DFT results

PbN3Br (Pnma) | PET-MAD-S 1.6 (machine-learned potential) | lowest Γ-point phonon frequency excluding acoustic modes (imaginary reported as negative) 19.50 cm⁻¹
Zr4PtGa (P4/mcc) | DFT (PBEsol) | lowest Γ-point phonon frequency excluding acoustic modes (imaginary reported as negative) 73.05 cm⁻¹